compound, functional, remark, log₁₀ of the upper limit on doping in cm⁻³
4H-SiC crystal grown at 1900 °C (anion share 1) with Al incorporated at 10^18.5 cm⁻³, VASP (PBEsol with hybrid band edges), "in holes, at the solubility limit", 17.52
"GaAs, doped with 10^18.3 cm⁻³ Zn, grown at 950 °C with anion share 0.6 and 10^−1 bar of hydrogen, annealed at 475 °C", VASP (PBEsol with hybrid band edges), "in holes, at the solubility limit", 20.20
"SnSe with 10^16.3 sodium dopant atoms per cubic centimetre, synthesized at 700 °C with the anion share set to 1", VASP (PBEsol with hybrid band edges), "in holes, at the solubility limit", 20.44
"GaAs with 10^19 beryllium dopant atoms per cubic centimetre, synthesized at 600 °C with the anion share set to 0.5", our DFT code (r²SCAN), "in holes, at the solubility limit", 20.37